DFT results

Within PBEsol ΔSCF on r²SCAN geometries, Sb on Si's site in alpha-quartz SiO2 [P3221] (charge -1, atom: O with 1 Si at 1.58 Å and 1 Sb at 2.08 Å, 2.1 Å from the defect) (remark: such values missed their lab check) is found to have an O 1s core-level shift (CLS) referenced to the ideal bulk crystal of -3.06 eV.
tetragonal Hf2Pd2In [P4/mbm, No. 127] was studied in HSE06 (remark: not checked against measurements; the lattice has imaginary phonons at 295 K in one or more functionals), where its ballistic conductance per unit area across the (001) plane equals 0.706 ×10¹⁵ S/m², its ballistic conductance per unit area across the (100) plane equals 0.276 ×10¹⁵ S/m², its ballistic conductance per unit area across the (110) plane equals 0.254 ×10¹⁵ S/m², its ballistic conductance per unit area across the (101) plane equals 0.655 ×10¹⁵ S/m², its ballistic conductance per unit area across the (111) plane equals 0.618 ×10¹⁵ S/m² and its direction-averaged specific Sharvin conductance equals 0.453 ×10¹⁵ S/m².
Within r²SCAN+rVV10, wurtzite GaN with La on 33.3% of the cation sites ((0001) film at -3% biaxial strain, one quasi-random Ga32La16N48 cell) (remark: not checked against measurements) is found to have a longitudinal acoustic velocity along c (open circuit) of 5.46 km/s.
The reaction Hf(OtBu)4 → Hf(OtBu)3* + OtBu* (Hf(OtBu)4 = tetrakis(tert-butoxo)hafnium) at a full inhibitor layer of 3-hexyne (bound by hexyne → C6H9* + ½ H2; 2.7 per nm²) on bare Cu(111) surface (A = 1.48 nm² per cell) was studied in optB88-vdW//r²SCAN+rVV10 (remark: not checked against measurements; a higher saddle may lie on the way; an unconfirmed saddle), where its TS energy relative to separated reactants equals 2.20 eV, its energy barrier with respect to the adsorbed state equals 3.58 eV and its change in transition-state energy on inhibition, inhibited minus uninhibited, most favourable site on each surface equals 2.96 eV.